DFT results

| Compound | Space group | Case | Method | Remark | Result |
|---|---|---|---|---|---|
| Ir2NiSi6 | P-3m1 | on the lattice of Co2NiSi6 | DFT (LDA) | - | calculated Eg 0.00 eV |
| ordered CaOBr0.25Cl0.75 | Cm | - | r2SCAN+D4 | doubtful: it includes the strain energy of another functional's geometry | formation energy referenced to the C2/m phases of CaOCl and CaOBr 0.866 meV/atom |